interstitial hydrogen at the (103)/[010] symmetric tilt boundary in MoSi2 (C11b structure), areal solute density 1/0.99 nm⁻² by DFT (r2SCAN) (remark: not checked against measurements) -> lowest segregation energy relative to an interstitial site in bulk MoSi2 (negative = favored) 0.05 eV